dissociative electron attachment to gas-phase ZrCl<sub>2</sub>Br<sub>2</sub> yielding Cl⁻ and ZrClBr<sub>2</sub>; ωB97M-V//ωB97X-D3(BJ) (remark: not checked against measurements); minimum energy thermochemically required for the reaction at 0 K: 1.25 eV
gaseous Sn(NEtMe), name: (ethylmethylamido)tin; ωB97M-V//ωB97X-D3(BJ); Sn 5p contribution to the orbital from which the electron is removed in vertical ionisation: 96 %; rms radius of the hole orbital for vertical ionization: 1.9 Å
β-gallium oxide [C2/m], C<sub>i</sub> center, ground-state configuration in each charge state; HSE06 (remark: not checked against measurements); minimum principal component of the elastic dipole tensor, charge state +4, Fermi level at the valence band maximum (positive for expansion): 7.1 eV; second-largest principal value of the elastic dipole tensor P<sub>ij</sub> at q = +4 with the Fermi level at the valence band edge (positive sign for expansion): 21.0 eV; largest principal value of the elastic dipole tensor in charge state +4 with the Fermi level at the VBM (positive for lattice expansion): 26.2 eV
cubic diamond (carbon); r2SCAN; lattice parameter a: 3.561 Å [measured: a = 3.567 Å (diamond, natural diamond)]
H<sub>2</sub>O on Ta-ended bare θ-TaN(0001), adsorbed without dissociation, 1.12/nm²; RPBE (remark: the same calculation in r2SCAN+rVV10 missed its lab check; the surface is metastable, as it has a lower form; at best metastable, as a reacted form is lower in r2SCAN+rVV10); adsorption energy (negative if bound): -0.43 eV
dried amorphous SiO<sub>2</sub> with 1.4 × 10¹⁴ free OH/cm² and strained, exposed surface Si, reaction [C6H5N]H* + HfCl4 → [C6H5N]HfCl3* + HCl at a full inhibitor layer of aniline (bound by aniline → C6H6N* + H*; 1.4 per nm²), lateral cell area 1.45 nm², under 10 Pa of gas; transition-state theory on optB88-vdW//r2SCAN+rVV10 (remark: not checked against measurements; from a constrained structure, not a true saddle; one patch of a glass that a learned potential made; the slab has a lower form; with estimated vibrations); log10(net TOF / s⁻¹) at 150 °C, without competing reactions: -4.3; log10(net TOF / s⁻¹) at 250 °C, without competing reactions: -3.3; log10(net TOF / s⁻¹) at 350 °C, without competing reactions: -2.9
clean (110) surface of molybdenum, reaction MoO2Cl2 → MoO2Cl* + Cl* at a full inhibitor layer of HCOOH (bound by HCOOH → CHO2* + ½ H2; 7.2 per nm²), lateral cell area 1.54 nm², under 10 Pa of gas; transition-state theory on r2SCAN+rVV10 (remark: not checked against measurements; the adsorbed precursor is ionized, so this holds only at about one per cell; the top may be a constrained point on the way into the layer; with estimated vibrations); log₁₀ of the Arrhenius prefactor for the surface reaction starting from the adsorbed state, in s⁻¹, at 400 °C: 11.5; log10 k<sub>fwd</sub> (k<sub>fwd</sub> in s⁻¹, adsorbed reactant) at 400 °C: -0.3
splitting of surface-bound BH into adsorbed boron and hydrogen atoms on Co(0001); rev-vdW-DF2; B-H bond length in the transition state (breaking bond): 1.92 Å; TS imaginary mode frequency with a frozen slab (absolute value): 663 cm⁻¹; net Bader charge of the adsorbate at the transition state: -0.12 e; E<sub>ZPE</sub>(TS) − E<sub>ZPE</sub>(IS): -0.07 eV